[HISS] interface-adjacent O vacancy in the Al2O3/In0.5Ga0.5As(001) heterostructure with a cation-terminated In0.5Ga0.5As surface, 0.8 Å into the amorphous Al2O3 from interface 2, the lower cation-terminated (001) face of In0.5Ga0.5As against Al2O3, at a site bonded to 1 Al + 1 Ga + 1 In (remark: one site in one model; a metastable level in HSE06; includes a wider rearrangement of the stack; a lower structure may be missing; the same calculation in HSE06 missed its lab check): transition level above valence band of In0.5Ga0.5As (+2/+1) = 0.52 eV